compound	space group	system	functional	remark	top optical phonon [cm⁻¹]
tetragonal HfGeO4	I41md	in the HfSnO4 lattice	GGA-PBE	without LO-TO splitting	681